First-principles data

SOGGA predicts that the (001) surface of GaTaO₄ (#12) (thickness t = 12.8 Å) has an ionisation energy of 6.86 eV.

DFT-LDA predicts that a sheet of In2Te3 (C2/m) (2 layers) has an ionisation energy of 5.04 eV.

GAM predicts that the (100) surface of SnSi₄C₂Ge₃ (#44) (thickness t = 7.0 Å) has an ionisation energy of 4.56 eV.

DFT-LDA predicts that the (100) surface of In₅GaP₆ (#5) (thickness t = 18.5 Å) has an ionisation energy of 5.21 eV.

DFT-LDA gives the (110) surface of SiS₂ (#33) (thickness t = 13.9 Å) an ionisation energy of 6.42 eV.

HSE06 hybrid DFT predicts that the (110) surface of Ni₂PtF₈ (#12) (thickness t = 10.8 Å) (remark: not the ground state) has an ionisation energy of 8.22 eV.

DFT (PBEsol) predicts that the (100) surface of Cs2SnCl4Br2 (I4/mmm) (3.8 Å film) has an ionisation energy of 6.75 eV.

r2SCAN meta-GGA gives the (001) surface of BaTiO₃ (#15) (thickness t = 8.9 Å) an ionisation energy of 5.73 eV.

DFT-LDA predicts that the (100) surface of HgC₄N₂H₄Br₂ (#12) (thickness t = 11.9 Å) has an ionisation energy of 5.95 eV.

r2SCAN meta-GGA gives the (100) surface of Hg3Zn2Te5 (I-4m2) (4.5 Å film) an ionisation energy of 5.24 eV.

r2SCAN meta-GGA gives a 2D sheet of TiS₂I₂ (#2) (thickness of 2 layers) an ionisation energy of 6.08 eV.

r²SCAN+D3(BJ) predicts that the (100) surface of ZnTiO₃ (#2) (thickness t = 9.9 Å) has an ionisation energy of 6.83 eV.